Calculated properties

- F7YZr in P21: r2SCAN meta-GGA magnetic moment 0.0 μB per atom
- brannerite-type manganese metavanadate: r²SCAN+U+rVV10 (remark: the magnetic order is undecided) magnetic moment 0.6 μB per atom
- IrO6Y2 in P212121: r2SCAN meta-GGA magnetic moment 0.0 μB per atom
- cadmium germanium phosphide chalcopyrite: r2SCAN meta-GGA magnetic moment 0.0 μB per atom